First-principles data

formula	functional	remark	segregation energy referenced to the solute's lowest-energy site in bulk Ir (negative values favor segregation) [eV]
Hf grain-boundary diffusion in the Σ = 11 (113)[1-10] symmetric tilt GB of FCC Ir	DFT (PBEsol)	the same calculation in r2SCAN missed its lab check	-0.34